Computed values

Ta in Im3̄m, vacancy-Ag pair (V_Ta–Ag_Ta), in the lowest form on its migration path by PBEsol (remark: this method missed its lab check) -> lowest principal elastic dipole moment (positive sign: defect expands the lattice) -12.0 eV, middle principal value of the elastic dipole tensor Pij (positive = expands the crystal) -12.0 eV, largest principal value of the elastic dipole tensor (positive for lattice expansion) -10.7 eV
gas-phase oxidative addition CoCp(CO) + GeH4 → CoH(GeH3)Cp(CO) by collision-limit rate theory on r2SCAN-D4//ωB97X-D3(BJ) (remark: the same calculation in ωB97M-V missed its lab check on rates; no saddle was found, and the real rate may be far lower; needs a change of spin, so may be far slower; may be far slower at low pressure) -> upper bound on log10(k∞/cm³ molecule⁻¹ s⁻¹) on the singlet surface at 100 °C -9.5, upper bound on log10(k∞/cm³ molecule⁻¹ s⁻¹) on the singlet surface at 200 °C -9.5, upper bound on log10(k∞/cm³ molecule⁻¹ s⁻¹) on the singlet surface at 300 °C -9.4, upper bound on log10(k∞/cm³ molecule⁻¹ s⁻¹) on the singlet surface at 400 °C -9.4
α-cristobalite SiO2(101) with 4.9 single silanols per nm², etch step H(g) → H (on the site's own Si), with the surface's Si-C parted (the first reaction of H• near the Si-O back bond of (*CH2)2(*O)SiF; CH2 in place of two of the site's O neighbours), 1.63 nm² cell by HSE06-D3(BJ)//r2SCAN+rVV10 with a ωB97M-V cluster correction (remark: r2SCAN+rVV10 missed its lab check on barriers; another bond may react more easily; semilocal DFT tends to lower or remove radicals' barriers) -> reaction barrier measured from the adsorbed initial state 0.91 eV, relative TS energy (separated reactants = 0) 0.88 eV, energy barrier for the reverse reaction 0.67 eV
gallium zinc oxide (amorphous, 2 Ga per 1 Zn), O atom (bonded to 2 Ga and 1 Zn; 3.02 Å from the defect) at an O vacancy with one H 4.1 Å away (charge -1; as H on metal; the missing O was bonded to 2 Ga and 1 Zn; the metals nearest to the vacant site are Zn at 1.3 Å, Ga at 1.4 Å, Ga at 2.5 Å, Ga at 3.3 Å and Ga at 3.7 Å) by r2SCAN (remark: not checked against measurements; a learned potential made the glass; metals trap two of the electrons; includes a lasting rearrangement of the glass; without the cell's charged background, about 0.2 eV higher per unit of positive charge; with the core hole its sign may differ) -> initial-state chemical shift of the O 1s binding energy from its mean in the defect-free film 0.13 eV, initial-state O 1s core-level shift (CLS) from the same atom's binding energy in the pristine structure -0.62 eV
bare monoclinic ZrO2(-111), surface O atom (bonded to 3 Zr, and to Al of the adsorbate; 0.5 Å below the adsorbate-free surface's top heavy atom) beside intact adsorbed AlMe2(OiPr), coverage 0.75 per nm² by r2SCAN+rVV10 -> minimum bond distance r_min(O–Zr) 2.24 Å, distance from O to its farthest bonded Zr neighbor 2.33 Å, d(O–Al_ads) 1.81 Å
AlN, vacancy-Ca pair (V_N–Ca_Al), charge -1, spin 1/2, about C1 symmetry, nucleus: N with 4 Al at 1.88 Å, 1.88 Å from the atom with the most spin by PBEsol on HSE06 geometries -> a_iso(¹⁴N) 15.2 MHz, ¹⁴N dipolar HFCC A_dip (A∥ = A_iso + 2A_dip) 1.58 MHz, CQ(¹⁴N) -0.11 MHz, net spin within the atom's Voronoi cell 0.036 electrons
Ti-site Co at the (113) twin boundary in the C54 phase of TiSi₂, most stable site, one solute atom per 0.72 nm², with a the shortest axis and c the longest by r2SCAN -> distance between the cobalt solute and its closest silicon neighbor 2.28 Å, distance between the cobalt solute and its closest titanium neighbor 3.06 Å, Q_Bader(Co solute) -0.55 e, Hirshfeld spin moment of the Co solute 0.00 μB, Voronoi cell volume of the Co solute 12.8 Å³
Ir(MeCp)(chd) adsorbed on Ir(211) precovered with 1.6 (MeCp) per nm², 1.82 nm² cell, chd: 1,3-cyclohexadiene by r2SCAN+rVV10//rev-vdW-DF2 (remark: the same calculation in rev-vdW-DF2 missed its lab check on clean surfaces; an adsorbate's ring lies on the surface, and has nearly left its metal) -> adsorption energy ΔE_ads (exothermic negative) -3.83 eV
gaseous TeH(OtBu), name: (tert-butoxo)hydridotellurium by ωB97M-V//ωB97X-D3(BJ) -> Te 5p contribution to the orbital occupied by the extra electron at the optimized anion geometry 64 %, O 2p contribution to the orbital occupied by the extra electron at the optimized anion geometry 25 %, √⟨r²⟩ of the excess-electron orbital at the anion's equilibrium structure 2.1 Å
C on Se's site beside a vacancy of Se in the same plane in free-standing monolayer 2H-MoSe2 by rev-vdW-DF2 -> ground-state charge for electron chemical potential at midgap 0.00 e
cation-codoped polar orthorhombic HfO₂ containing Y (12.5% of cation sites) and W (6.25% of cation sites), stress-free, one quasi-random Hf26Y4W2O64 cell by LDA (remark: not checked against measurements) -> cell parameter a 5.213 Å, b-axis lattice parameter 5.008 Å, unit-cell edge c 5.028 Å
wurtzite ZnS with Cd on 33.3% of the cation sites, stress-free, one quasi-random Zn32Cd16S48 cell by LDA (remark: not checked against measurements) -> longitudinal sound velocity v33^D 5.49 km s⁻¹